First-principles data

1. HfZrTi2V2Ru2 (P-4m2, #115): DFT (PBEsol) ΔEf -0.24 eV atom⁻¹
2. Cd2PbSiAs4 (I-42m, #121): DFT (PBEsol) ΔEf 0.01 eV atom⁻¹